Computed values

trigonal AlIrTh (space group P31m, no. 157) was studied in r2SCAN+rVV10, where its electronic DOS in a window of about ±0.4 eV centered on the Fermi energy equals 0.577 states/eV per atom. Within PBEsol, a neutral aluminum-site vacancy (V(Al)) (next to 9 Al and 2 Ru) in orthorhombic Al12RhRu (space group Amm2, no. 38) (simulation box of 28 atoms) is found to have an electronic DOS in a window of about ±0.4 eV centered on the Fermi energy of 0.301 states/eV per atom. A neutral H interstitial in TiTe2 (space group P63mc) (24-atom cell) was studied in optPBE-vdW, where its electronic DOS in a window of about ±0.4 eV centered on the Fermi energy equals 0.548 states/eV per atom. Within PBEsol, orthorhombic Sn2In2AlPtSr3 (space group Amm2, no. 38) is found to have an electronic DOS in a window of about ±0.4 eV centered on the Fermi energy of 0.441 states/eV per atom and an excess enthalpy over a mechanical mixture of P-62m Sr3PtIn3Sn2 and P-62m Sr3PtAl3Sn2 of -1.545 meV per atom. Within r2SCAN+rVV10, MgTa3Fe8 (space group P3m1) is found to have an electronic DOS in a window of about ±0.4 eV centered on the Fermi energy of 0.701 states/eV per atom, a spin polarisation of the electronic states near the Fermi level of 12.35 % and a largest single-site spin moment (m_max) of 2.497 Bohr magnetons. cubic NiCuP (space group F-43m, no. 216) was studied in optB88-vdW, where its electronic DOS in a window of about ±0.4 eV centered on the Fermi energy equals 0.591 states/eV per atom. Within N12, substitutional cobalt on the copper site (Co(Cu)) in cubic Al6CuAg (space group Fm-3m, no. 225) (1 of 4 replaced) is found to have an electronic DOS in a window of about ±0.4 eV centered on the Fermi energy of 0.396 states/eV per atom. Within r2SCAN, a neutral indium-site vacancy (V(In)) (site 3 of 3) in orthorhombic In3Sc4Mg (space group Pmma, no. 51) (simulation box of 32 atoms) is found to have an electronic DOS in a window of about ±0.4 eV centered on the Fermi energy of 0.817 states/eV per atom.